Simulation summary

| Crystal | Space group | Case | Method | Remark | Result |
|---|---|---|---|---|---|
| 4H-SiC | P63mc | Ga on Si's site next to interstitial O, 4H polytype, charge 0, spin 1/2, on the quasi-cubic site of Si, about Cs symmetry, nucleus: Si with 1 O at 1.65 Å and 3 C at 1.84 to 1.85 Å, 2.63 Å from the atom with the most spin | DD-PBE0 on HSE06 geometries | - | spin density integrated over the atom's Voronoi cell 0.015 electrons |
| short-circuited TiN(111)/Hf0.5Zr0.5O2(001)/TiN(111) capacitor with a polar Pca2_1 film and Ti-terminated electrodes | - | 8 cation planes thick, ordered alloy, rock-salt TiN strained to fit the film, abrupt single-domain model, polarization counted from cubic fluorite, with Hf in place of all the outermost cations at its top interface, polarized away from the top interface | HSE06 band edges on the r2SCAN+rVV10 line-up | this method missed its lab check; the film became distorted at an interface | conduction-band offset from the electrode Fermi level (P away from the interface) 1.26 eV; n-type Schottky barrier with polarisation pointing towards the interface 0.81 eV; depth of the valence-band maximum below the electrode Fermi level (P away from the interface) 4.48 eV; hole barrier Φ_h at the interface with positive bound polarization charge 4.93 eV |
| aqueous conversion of [Ti(HPO4)2(OH)2(H2O)]²⁻ (distorted octahedral, singlet, ligand bound by 3 phosphoryl O, protonated at phosphoryl O ×2) to [Ti(HPO4)2(OH)2]²⁻ (octahedral, singlet, ligand bound by 4 phosphoryl O, protonated at phosphoryl O ×2) | - | balanced by liquid water; ligand, in any protonation state: phosphate | LC-ωPBE-D3(BJ)/SMD//B3LYP-D4 with no outer waters | not checked against measurements | standard free energy change ΔG° at 25 °C -12.0 kJ mol⁻¹ |
| vapor-phase conversion of MoF5 to Mo((CH3)3CNH)F4 by protonolysis with (CH3)3CNH2 (byproduct HF) | - | - | ωB97M-V//ωB97X-D3(BJ) | - | Eckart tunnelling factor κ at 100 °C for the highest TS 1; Eckart tunnelling factor κ at 200 °C for the highest TS 1; Eckart tunnelling factor κ at 300 °C for the highest TS 1; Eckart tunnelling factor κ at 400 °C for the highest TS 1 |
| monoclinic zirconium dioxide | - | Mo_Zr defect, charge 0, spin 1, about C1 symmetry, nucleus: O with 1 Mo at 2.16 Å and 3 Zr at 2.16 to 2.27 Å, 2.16 Å from the atom with the most spin | HSE06 | - | isotropic hyperfine parameter a for ¹⁷O 0.13 MHz; uniaxial hyperfine constant b of the oxygen-17 nucleus (A∥ = a + 2b) 2.04 MHz; ¹⁷O C_Q -1.95 MHz; nuclear quadrupole coupling asymmetry η 0.44; spin density integrated over the atom's Voronoi cell 0.046 electrons; PAW-sphere p spin population of the atom 0.013 electrons |
| SiH2/IrSi(011) (b < a < c setting, Si-terminated) with 10.2 F/nm² preadsorbed | - | lateral cell area: 1.57 nm² | rev-vdW-DF2 | the surface itself rearranges; the layer rearranges into a lower form than its reference; the layer has a lower arrangement that the search missed; the search may have missed a lower arrangement of the layer; may include a further rebuilding of the surface | shortest interfacial Si–Ir bond, adsorbate Si to surface Ir 2.38 Å; d(Si–H) in the adsorbate 1.49 Å |
| the gas-phase protolysis BBr3 + HN(CH3)2 → BBr2N(CH3)2 + HBr | - | - | PBE0-D3(BJ)//ωB97X-D3(BJ) | - | Δ_rH(298 K) -78.4 kJ mol⁻¹ |
| Ti-for-Al substitution at the coincidence-site-lattice interface of θ-CuAl2(001) (Al-terminated) and α-quartz SiO2(0001) (O-terminated) | - | Al replaced by a solute atom 3.5 Å from the interface, coverage one solute per 1.08 nm², 3 and 5 surface cells matched, relative rotation 15°, SiO2 strained 3.5% and -0.4% | r²SCAN | not checked against measurements; an idealized interface, with no sites tried inside the SiO2; the partner has distorted | solute segregation energy, referenced to a substitutional site in bulk CuAl2 (negative values favour segregation) 0.12 eV |
| Ti2AlC | P63/mmc, hexagonal | Bi_C defect | optB86b-vdW on r2SCAN geometries | not checked against measurements | dissolution energy of Bi with bulk Bi and diamond as reference states 8.06 eV |
| gas-phase dissociative ionization e⁻ + Mg(OH)(acac) → Mg(acac) + OH⁺ + 2 e⁻ | - | acac: acetylacetonato | r2SCAN-D4//ωB97X-D3(BJ) | not checked against measurements | thermochemical threshold E_th(0 K) 17.71 eV |
| HF-induced splitting of the Si–N bond in a water-solvated silicon nitride cluster (SiF3-NHSiH3) | - | associative attack at 1 molar etchant, with 6 more water molecules included explicitly | LC-ωPBE-D3(BJ)/SMD//B3LYP-D4 | this method missed its lab check; ωB97M-V's Si-N barriers are far below those from measured etch rates | ΔG‡ at 25 °C (maximum rise in G from the reactants or any prior minimum) 41.6 kJ mol⁻¹; per-bond log10 TST rate (rate in s⁻¹) for 1 M etchant at T = 25 °C 5.5 |
| conversion of adsorbed Hf(NH2)Cl2 to adsorbed Hf(HCl)(NH)Cl on the Hf/N-terminated HfN(100) surface | - | - | r2SCAN+rVV10//rev-vdW-DF2 | this method puts whole depositions too far uphill | energy change of the surface reaction, each species adsorbed on its own 2.33 eV |
| aluminum nitride (AlN) | - | Ge_Al–Y_Al complex, in the q = +1 charge state | r²SCAN | such values missed their lab check | initial-state N 1s core-level binding energy shift relative to the pristine crystal for an atom 3.3 Å from the defect center (higher value of 2 inequivalent site types at that distance) 1.26 eV; N 1s XPS binding energy shift from the pristine host (initial-state approximation, one atom 3.6 Å away from the defect center) -0.12 eV |
| amorphous In-Zn oxide (In:Zn = 1:5) | - | Zn atom (bonded to 4 O; 2.50 Å from the defect) at interstitial H (charge +1; as a hydroxyl; nearest metals In at 2.5 Å, Zn at 2.5 Å, Zn at 2.6 Å, Zn at 2.8 Å and Zn at 2.8 Å) | r²SCAN | such values missed their lab check; a learned potential made the glass; includes a lasting rearrangement of the glass; the sign means little, as η is near 1 | electric quadrupole interaction constant C_Q(⁶⁷Zn) -24.5 MHz; asymmetry parameter of the nuclear quadrupole interaction 0.97 |
| Re3 supported on trimethylsilylated α-cristobalite SiO2(101) with OSiMe3 and OH surface densities of 2.4 and 2.4 nm⁻², respectively | - | - | r2SCAN+rVV10 | this method missed its lab check; reactions weren't searched for, so a lower one may exist | energy of a surface-bond-breaking form relative to the ground-state intact form -3.20 eV |
| Ti(N(CH3)2)4 + 6 SiH2Cl2 → TiSi2 + 4 SiHCl3 + 4 CH3NCH2 + 6 H2, with TiSi2 as the solid and all other species gaseous | - | - | rev-vdW-DF2 | this method missed its lab check, putting depositions too far uphill | ΔE_elec of reaction 4.41 eV; Δ_rG at 200 °C, p_i = 1 bar for every gas -0.47 eV; Δ_rG at 300 °C, p_i = 1 bar for every gas -1.31 eV; Δ_rG at 400 °C, p_i = 1 bar for every gas -2.17 eV |